First-principles data

We ran HSE06 on Ga<sub>3</sub>Al<sub>2</sub>AsSb<sub>4</sub> in #44 (ε_[010] = +0.75%, uniaxial) and found that its longest As–neighbour distance in the first coordination sphere is 2.547 Å and its ⟨ε<sub>⊥</sub>⟩ is -0.174 %.
We ran HSE06 on InGa<sub>2</sub>AlAs<sub>4</sub> in #25 (under biaxial strain of -1.6% in the (001) plane) and found that its longest As–neighbour distance in the first coordination sphere is 2.599 Å and its strain component in the direction normal to (001) is 1.466 %.
When GaAlAsSb in Pmm2 (at 4.5 GPa) is calculated with r2SCAN, the longest As–neighbour distance in the first coordination sphere is 2.455 Å and the (V − V<sub>0</sub>)/V<sub>0</sub> is -6.020 %.
When In<sub>4</sub>AlPAs<sub>4</sub> in #44 (ε_[100] = +2%, uniaxial) is calculated with HSE06, the longest As–neighbour distance in the first coordination sphere is 2.649 Å and the ⟨ε<sub>⊥</sub>⟩ is -0.535 %.
When Sn<sub>3</sub>As<sub>2</sub>SeS<sub>5</sub> in #1 (under biaxial strain of -1% in the (010) plane) is calculated with PBEsol, the longest As–neighbour distance in the first coordination sphere is 2.451 Å and the strain component in the direction normal to (010) is 1.379 %.
When monoclinic arsenic triselenide in #14 (ε_[001] = -2%, uniaxial) is calculated with r2SCAN+D3(BJ), the longest As–neighbour distance in the first coordination sphere is 2.439 Å and the ⟨ε<sub>⊥</sub>⟩ is 0.864 %.
We ran r2SCAN on InAl<sub>4</sub>SbAs<sub>4</sub> in #44 (under biaxial strain of +0.5% in the (001) plane) and found that its longest As–neighbour distance in the first coordination sphere is 2.627 Å and its strain component in the direction normal to (001) is -0.496 %.
We ran HSE06+D3 on AsCl<sub>2</sub>Br in #1 (under 4 GPa) and found that its longest As–neighbour distance in the first coordination sphere is 2.347 Å and its (V − V<sub>0</sub>)/V<sub>0</sub> is -29.99 %.
We ran r2SCAN on InGa<sub>4</sub>As<sub>2</sub>Sb<sub>3</sub> in #44 (under biaxial strain of +2% in the (001) plane) and found that its longest As–neighbour distance in the first coordination sphere is 2.678 Å and its strain component in the direction normal to (001) is -1.816 %.
When AlIn<sub>3</sub>P<sub>2</sub>AsSb in #1 (ε_[010] = +1%, uniaxial) is calculated with HSE06, the longest As–neighbour distance in the first coordination sphere is 2.678 Å and the ⟨ε<sub>⊥</sub>⟩ is -0.335 %.
When In<sub>3</sub>AlSb<sub>2</sub>As<sub>2</sub> in #5 (under 1.5 GPa) is calculated with HSE06, the longest As–neighbour distance in the first coordination sphere is 2.643 Å and the (V − V<sub>0</sub>)/V<sub>0</sub> is -2.589 %.
When AlBAsSb in #25 (under biaxial strain of +0.5% in the (001) plane) is calculated with r2SCAN, the longest As–neighbour distance in the first coordination sphere is 2.434 Å and the strain component in the direction normal to (001) is -0.333 %.
When SiAsS in #2 is calculated with HSE06+D3, the longest As–neighbour distance in the first coordination sphere is 2.467 Å.
We ran r2SCAN+D3(BJ) on As<sub>4</sub>Se<sub>5</sub> in #11 (under 6 GPa) and found that its longest As–neighbour distance in the first coordination sphere is 2.467 Å and its (V − V<sub>0</sub>)/V<sub>0</sub> is -17.75 %.